Calculated properties

At the DFT (PBEsol) level, TaYB4 (P6/mmm) (on the lattice of YVB4) shows an out-of-plane (c-axis) ρλ product of 28.96 10⁻¹⁶ Ω m².
According to DFT (PBEsol), Zr2Ta (I4/mmm) has an out-of-plane (c-axis) ρλ product of 5.423 10⁻¹⁶ Ω m².
According to DFT (r2SCAN), AlPdBaSi2 (I4mm) has an out-of-plane (c-axis) ρλ product of 17.67 10⁻¹⁶ Ω m².
According to DFT (PBEsol), Cu2MgBaSi2 (P-3m1) (remark: doubtful: two programs disagree under PBEsol) has an out-of-plane (c-axis) ρλ product of 17.14 10⁻¹⁶ Ω m².